{"formula": "Co", "sg": "P63/mmc", "case": "in uniaxial strain normal to (0001), lateral lattice held", "xc": "RPBE", "tensile Cauchy stress σ at a strain of 1.2% [GPa]": 4.23, "tensile Cauchy stress σ at a strain of 3% [GPa]": 9.79, "tensile Cauchy stress σ at a strain of 6% [GPa]": 17.2, "tensile Cauchy stress σ at a strain of 9% [GPa]": 22.9}
{"formula": "ZnO", "sg": "P63mc", "case": "wurtzite structure, in uniaxial strain normal to (10-10), lateral lattice held", "xc": "r2SCAN", "tensile Cauchy stress σ at a strain of 1.2% [GPa]": 2.50, "tensile Cauchy stress σ at a strain of 3% [GPa]": 6.15, "tensile Cauchy stress σ at a strain of 6% [GPa]": 11.9, "tensile Cauchy stress σ at a strain of 9% [GPa]": 17.2, "tensile Cauchy stress σ at a strain of 12% [GPa]": 21.8, "tensile Cauchy stress σ at a strain of 15% [GPa]": 25.1}
{"formula": "zinc(II) sulfide", "sg": "F-43m", "case": "stretched along [111], otherwise unconstrained", "xc": "PBEsol", "tensile Cauchy stress σ at a strain of 13.8% [GPa]": 13.3, "tensile Cauchy stress σ at a strain of 15% [GPa]": 13.3, "tensile Cauchy stress σ at a strain of 16.2% [GPa]": 13.0, "tensile Cauchy stress σ at a strain of 17.5% [GPa]": 11.8}
{"formula": "boron monoarsenide", "sg": "F-43m", "case": "[111] tensile test at a constant confining pressure of 4 GPa, other stresses relaxed, stress and strain measured from the hydrostatically compressed state", "xc": "PBEsol", "tensile Cauchy stress σ at a strain of 1% [GPa]": 3.47, "tensile Cauchy stress σ at a strain of 2.5% [GPa]": 8.44, "tensile Cauchy stress σ at a strain of 5% [GPa]": 16.0, "tensile Cauchy stress σ at a strain of 7.5% [GPa]": 22.3, "tensile Cauchy stress σ at a strain of 10% [GPa]": 27.5, "tensile Cauchy stress σ at a strain of 12.5% [GPa]": 31.3}
{"formula": "nickel", "sg": "Fm-3m", "case": "stretched along [211], otherwise unconstrained", "xc": "RPBE", "remark": "past the first instability in PBEsol", "tensile Cauchy stress σ at a strain of 10% [GPa]": 16.9, "tensile Cauchy stress σ at a strain of 12.5% [GPa]": 19.1, "tensile Cauchy stress σ at a strain of 15% [GPa]": 20.5, "tensile Cauchy stress σ at a strain of 17.5% [GPa]": 21.3, "tensile Cauchy stress σ at a strain of 20% [GPa]": 21.4, "tensile Cauchy stress σ at a strain of 22.5% [GPa]": 20.9}
{"formula": "molybdenum", "sg": "Im-3m", "case": "ordered alloy with vanadium at a site fraction x = 1/16 on the molybdenum sublattice, neutral Mo15V supercell, space group Pm-3m, uniaxial tension along [100], transverse stresses relaxed", "xc": "r2SCAN", "tensile Cauchy stress σ at a strain of 15% [GPa]": 30.6, "tensile Cauchy stress σ at a strain of 17.5% [GPa]": 29.2}
{"formula": "ruthenium monosilicide", "sg": "Pm-3m", "case": "uniaxial strain ⊥ (100), zero transverse strain", "xc": "PBEsol", "tensile Cauchy stress σ at a strain of 1.2% [GPa]": 6.07, "tensile Cauchy stress σ at a strain of 3% [GPa]": 14.3, "tensile Cauchy stress σ at a strain of 6% [GPa]": 25.7, "tensile Cauchy stress σ at a strain of 9% [GPa]": 33.8}
{"formula": "elemental phosphorus", "sg": "Cmce", "case": "black-P-type (axes a < c < b), uniaxial tensile stress along [001]", "xc": "r2SCAN+rVV10", "tensile Cauchy stress σ at a strain of 1% [GPa]": 0.51, "tensile Cauchy stress σ at a strain of 2.5% [GPa]": 1.26, "tensile Cauchy stress σ at a strain of 5% [GPa]": 2.46, "tensile Cauchy stress σ at a strain of 7.5% [GPa]": 3.57, "tensile Cauchy stress σ at a strain of 10% [GPa]": 4.53, "tensile Cauchy stress σ at a strain of 12.5% [GPa]": 5.43}
{"formula": "zirconium mononitride", "sg": "Fm-3m", "case": "[100] tensile test at a constant confining pressure of 4 GPa, other stresses relaxed, stress and strain measured from the hydrostatically compressed state", "xc": "r2SCAN", "remark": "past the first instability in r2SCAN", "tensile Cauchy stress σ at a strain of 10% [GPa]": 31.7, "tensile Cauchy stress σ at a strain of 12.5% [GPa]": 33.1, "tensile Cauchy stress σ at a strain of 15% [GPa]": 32.6, "tensile Cauchy stress σ at a strain of 17.5% [GPa]": 31.7}
{"formula": "titanium monoaluminide", "sg": "P4/mmm", "case": "L1_0 structure, uniaxial strain normal to (100), lateral lattice fixed", "xc": "RPBE", "tensile Cauchy stress σ at a strain of 18% [GPa]": 19.7}
{"formula": "Ni2Al3", "sg": "P-3m1", "case": "D513 structure, in tension along [10-10], other stresses relaxed", "xc": "RPBE", "tensile Cauchy stress σ at a strain of 15% [GPa]": 16.2, "tensile Cauchy stress σ at a strain of 17.5% [GPa]": 16.6, "tensile Cauchy stress σ at a strain of 20% [GPa]": 16.4, "tensile Cauchy stress σ at a strain of 22.5% [GPa]": 15.7}
{"formula": "antimony tritelluride", "sg": "R-3m", "case": "tetradymite structure, tensile strain along [0001], remaining stress components zero", "xc": "optB88-vdW", "tensile Cauchy stress σ at a strain of 1% [GPa]": 0.23, "tensile Cauchy stress σ at a strain of 2.5% [GPa]": 0.54, "tensile Cauchy stress σ at a strain of 5% [GPa]": 0.92, "tensile Cauchy stress σ at a strain of 7.5% [GPa]": 1.16, "tensile Cauchy stress σ at a strain of 8.8% [GPa]": 1.22, "tensile Cauchy stress σ at a strain of 10% [GPa]": 1.26}
{"formula": "zinc telluride", "sg": "F-43m", "case": "stretched along [111], otherwise unconstrained", "xc": "r2SCAN", "tensile Cauchy stress σ at a strain of 1% [GPa]": 0.82, "tensile Cauchy stress σ at a strain of 2.5% [GPa]": 2.04, "tensile Cauchy stress σ at a strain of 5% [GPa]": 3.93, "tensile Cauchy stress σ at a strain of 7.5% [GPa]": 5.60, "tensile Cauchy stress σ at a strain of 10% [GPa]": 6.94, "tensile Cauchy stress σ at a strain of 12.5% [GPa]": 7.71}
{"formula": "PtAl2", "sg": "Fm-3m", "case": "fluorite-type structure, under a constant hydrostatic tension of 2 GPa, in tension along [111], other stresses relaxed, stress and strain counted from the hydrostatic state", "xc": "PBEsol", "remark": "past the first instability in r2SCAN", "tensile Cauchy stress σ at a strain of 17.5% [GPa]": 13.4, "tensile Cauchy stress σ at a strain of 20% [GPa]": 14.0, "tensile Cauchy stress σ at a strain of 22.5% [GPa]": 14.5, "tensile Cauchy stress σ at a strain of 25% [GPa]": 15.2, "tensile Cauchy stress σ at a strain of 27.5% [GPa]": 15.5, "tensile Cauchy stress σ at a strain of 30% [GPa]": 15.6}
{"formula": "CoSi", "sg": "P213", "case": "B20 structure, in tension along [111], other stresses relaxed", "xc": "r2SCAN", "tensile Cauchy stress σ at a strain of 1% [GPa]": 3.30, "tensile Cauchy stress σ at a strain of 2.5% [GPa]": 7.92, "tensile Cauchy stress σ at a strain of 5% [GPa]": 14.5, "tensile Cauchy stress σ at a strain of 7.5% [GPa]": 20.0, "tensile Cauchy stress σ at a strain of 10% [GPa]": 24.3, "tensile Cauchy stress σ at a strain of 12.5% [GPa]": 27.6}
{"formula": "IrO2", "sg": "P42/mnm", "case": "rutile-type structure, in tension along [001], other stresses relaxed", "xc": "r2SCAN", "remark": "run without spin, though a magnetic state lies lower at the highest stress; past the first instability in r2SCAN", "tensile Cauchy stress σ at a strain of 15% [GPa]": 64.8, "tensile Cauchy stress σ at a strain of 17.5% [GPa]": 65.1, "tensile Cauchy stress σ at a strain of 20% [GPa]": 62.8}
{"formula": "aluminium arsenide", "sg": "F-43m", "case": "[111] tensile test at a constant confining pressure of 8 GPa, other stresses relaxed, stress and strain measured from the hydrostatically compressed state", "xc": "r2SCAN", "tensile Cauchy stress σ at a strain of 1% [GPa]": 1.57, "tensile Cauchy stress σ at a strain of 2.5% [GPa]": 3.93, "tensile Cauchy stress σ at a strain of 5% [GPa]": 7.81, "tensile Cauchy stress σ at a strain of 7.5% [GPa]": 11.6, "tensile Cauchy stress σ at a strain of 10% [GPa]": 15.2, "tensile Cauchy stress σ at a strain of 12.5% [GPa]": 18.4}
{"formula": "Hf", "sg": "P63/mmc", "case": "in tension along [2-1-10], other stresses relaxed", "xc": "r2SCAN", "tensile Cauchy stress σ at a strain of 8.1% [GPa]": 6.59, "tensile Cauchy stress σ at a strain of 8.8% [GPa]": 6.36, "tensile Cauchy stress σ at a strain of 10% [GPa]": 5.78}
{"formula": "Ru", "sg": "P63/mmc", "case": "ordered alloy with W on 1 of 16 Ru sites, neutral Ru15W cell of symmetry P-6m2, in tension along [0001], other stresses relaxed", "xc": "RPBE", "tensile Cauchy stress σ at a strain of 14.1% [GPa]": 37.7, "tensile Cauchy stress σ at a strain of 14.4% [GPa]": 37.3, "tensile Cauchy stress σ at a strain of 15% [GPa]": 36.8}
{"formula": "wolfram", "sg": "Im-3m", "case": "periodically ordered alloy containing 1 Pt_W per 16 W lattice sites, neutral W15Pt supercell, space group Pm-3m, uniaxial tension along [100], transverse stresses relaxed", "xc": "RPBE", "tensile Cauchy stress σ at a strain of 15% [GPa]": 19.1, "tensile Cauchy stress σ at a strain of 17.5% [GPa]": 16.9}
{"formula": "cobalt monoaluminide", "sg": "Pm-3m", "case": "[100] tensile test at a constant confining pressure of 4 GPa, other stresses relaxed, stress and strain measured from the hydrostatically compressed state", "xc": "PBEsol", "remark": "past the first instability in r2SCAN", "tensile Cauchy stress σ at a strain of 57.5% [GPa]": 49.8, "tensile Cauchy stress σ at a strain of 60% [GPa]": 50.2, "tensile Cauchy stress σ at a strain of 62.5% [GPa]": 50.3, "tensile Cauchy stress σ at a strain of 65% [GPa]": 50.2, "tensile Cauchy stress σ at a strain of 67.5% [GPa]": 49.8, "tensile Cauchy stress σ at a strain of 70% [GPa]": 49.1}
{"formula": "TiB2", "sg": "P6/mmm", "case": "AlB2-type structure, in tension along [0001], other stresses relaxed", "xc": "PBEsol", "tensile Cauchy stress σ at a strain of 1% [GPa]": 4.35, "tensile Cauchy stress σ at a strain of 2.5% [GPa]": 10.6, "tensile Cauchy stress σ at a strain of 5% [GPa]": 20.2, "tensile Cauchy stress σ at a strain of 7.5% [GPa]": 28.8, "tensile Cauchy stress σ at a strain of 10% [GPa]": 36.5, "tensile Cauchy stress σ at a strain of 12.5% [GPa]": 43.1}
{"formula": "gallium(III) antimonide", "sg": "F-43m", "case": "stretched along [111], otherwise unconstrained", "xc": "RPBE", "remark": "past the first instability in r2SCAN", "tensile Cauchy stress σ at a strain of 15% [GPa]": 7.19, "tensile Cauchy stress σ at a strain of 16.2% [GPa]": 7.09, "tensile Cauchy stress σ at a strain of 17.5% [GPa]": 6.84}
{"formula": "magnesium difluoride", "sg": "P42/mnm", "case": "rutile-type, pulled along [110] with all other stress components at zero", "xc": "r2SCAN", "tensile Cauchy stress σ at a strain of 1% [GPa]": 2.01, "tensile Cauchy stress σ at a strain of 2.5% [GPa]": 4.76, "tensile Cauchy stress σ at a strain of 5% [GPa]": 8.66, "tensile Cauchy stress σ at a strain of 7.5% [GPa]": 11.7}
{"formula": "Rh", "sg": "Fm-3m", "case": "in tension along [211], other stresses relaxed", "xc": "r2SCAN", "remark": "run without spin, though a magnetic state lies lower at the highest stress; past the first instability in r2SCAN", "tensile Cauchy stress σ at a strain of 10% [GPa]": 27.3, "tensile Cauchy stress σ at a strain of 12.5% [GPa]": 29.3, "tensile Cauchy stress σ at a strain of 15% [GPa]": 29.6, "tensile Cauchy stress σ at a strain of 17.5% [GPa]": 28.7}